DFT results

Formula & Space group & Case & Method & Remark & Ballistic conductance G_b [G₀] & Sharvin conductance per unit cross section G_Sh/A [×10¹⁵ S/m²] & Ballistic conductance per area normalized to the bulk value & σ/σ_bulk in the constant relaxation time approximation with τ = τ_bulk \\
\hline
tetragonal platinum silicide (Pt2Si) & I4/mmm, No. 139 & isolated [110] nanowire with a diameter of 0.46 nm, made, 6 atoms per unit cell, composition Pt4Si2, T = 300 K, transport along the wire axis & PBEsol on rescaled r2SCAN geometries & not checked against measurements; partly reconstructed from the ideal cut & 2.03 & 0.953 & 1.76 & 2.08 \\